DFT results

r²SCAN+rVV10 gives a wurtzite Zn0.67Mg0.33O(0001) film sandwiched between N-terminated TiN(111) electrodes under short-circuit conditions (8 cation planes thick, ordered alloy with zigzag chains of the rarer cation, rock-salt TiN strained to fit the film, abrupt single-domain model, planes counted from the interface that the polarization points away from) (remark: not checked against measurements; the electrode is strained by up to 6.1%; an electrode reconstructed) a density of states at the Fermi level in cation plane 7 of 0.00065 per eV per cation and a density of states at the Fermi level in cation plane 8 of 0.0042 per eV per cation.